1. atomic Cu adsorbed on Al/Cu-terminated θ-CuAl2(101): rev-vdW-DF2 shortest adsorbate-to-substrate Cu–Al bond distance 2.38 Å, shortest Cu-Cu bond length at the adsorbate/surface interface 2.57 Å
2. amorphous In2O3, In atom (bonded to 5 O; 3.52 Å from the defect) at interstitial H (charge -1; as a hydroxyl; nearest metals In at 2.5 Å, In at 2.7 Å, In at 2.9 Å, In at 2.9 Å and In at 3.1 Å): LAK on r2SCAN geometries (remark: such values missed their lab check, which had only other elements; a learned potential made the glass; the structure isn't a minimum in HSE06; it may ionize in a larger cell; metals trap two of the electrons, and in HSE06 such forms are almost never as stable as charge +1) ¹¹⁵In quadrupole coupling C_Q (eQV_zz/h) -157 MHz
3. amorphous InGaZnO_x (In/Ga/Zn molar ratio 3/1/2), In atom (with a share of the trapped electrons; neighbours O at 2.12, 2.23, 2.33, 2.47 and 2.53 Å; nearest metal In at 3.02 Å; 4.18 Å from the defect) at interstitial H (charge -1; as a hydroxyl; nearest metals Zn at 2.4 Å, Zn at 2.5 Å, Ga at 2.9 Å, Ga at 3.2 Å and In at 3.3 Å): r2SCAN ΔSCF (remark: not checked against measurements; a learned potential made the glass; it may ionize in a larger cell; metals trap two of the electrons, and in HSE06 such forms are almost never as stable as charge +1; includes a lasting rearrangement of the glass; without the cell's charged background, about 0.2 eV higher per unit of positive charge) In 3d core-level shift (CLS) from the mean In binding energy in the pristine film -0.75 eV
4. amorphous In-Ga-O with In:Ga = 2:1, In atom (bonded to 5 O and 1 H; to 5 O without the defect; 2.29 Å from the defect) at interstitial H (charge -1; as H on metal; nearest metals In at 1.9 Å, In at 2.3 Å, Ga at 3.0 Å, Ga at 3.1 Å and In at 3.2 Å): r²SCAN (remark: such values missed their lab check, which had only other elements; a learned potential made the glass; usually not the lowest form at this charge) ¹¹⁵In quadrupole coupling C_Q (eQV_zz/h) -337 MHz, EFG asymmetry parameter η 0.70